DFT results

| Compound | Symmetry | System | Theory | Result | lab value |
|---|---|---|---|---|---|
| Ba3VSe5 | I4/mcm | - | r2SCAN+rVV10 | E_form -1.88 eV/atom | - |
| BeMoN₂ | R3m | interstitial hydrogen atom | r2SCAN | volume occupied by a single inserted H atom 2.7 Å^3; net cell magnetic moment change ΔM for one added H atom 0.96 Bohr magnetons | - |
| Ba₂Cu₅Si₂ | Cmcm | - | r2SCAN | V/N 21.7 Å^3/atom | - |
| Li₂SnO₃ | Fddd | - | r2SCAN | computed band-gap energy 4.13 eV | - |
| NiAu₂F₁₂ | R-3 | - | r2SCAN+rVV10 | modulus of elasticity in shear 16 GPa; Young's modulus 41 GPa | - |
| ThNiIrGa₂ | P4/nmm | (112) surface plane | r2SCAN | CH₄ adsorption energy ΔE_ads in the molecular state from r2SCAN -0.26 eV | - |
| PtCuZn₂ | I4/mmm | - | r2SCAN | modulus of elasticity in shear 56 GPa; Young's modulus 151 GPa | - |
| Ge | Cmcm | - | HSE06 | computed band-gap energy 0.69 eV | - |
| Li2VF6 | R-3 | (0001) surface | r2SCAN+rVV10 | depth of the valence band maximum below the vacuum level in semilocal DFT 7.48 eV; electron affinity (semilocal DFT) 6.60 eV | - |
| GeSi₃C₄ | P-43m | - | the study of doping limits (r2SCAN+rVV10, against HSE06's band edges) | p-type doping limit above the VBM -0.45 eV; n-type doping limit (E_CBM − E_F) -1.75 eV; higher of the two doping limits, each measured into the gap from its band edge -0.45 eV | - |
| PbO | Aem2 | - | r2SCAN+rVV10 | E_form -1.25 eV/atom | PbO (phase not stated): formation enthalpy = -53.05 kcal/mol (298 K) |
| MoS2 | P-6m2 | - | r2SCAN+rVV10 | hydrogenic acceptor binding energy 156.9 meV; acceptor Bohr radius 4.9 Å; E_b (hydrogenic donor) 207.7 meV; effective donor Bohr radius a_D 3.7 Å; effective static dielectric constant seen by a point charge 9.3 | - |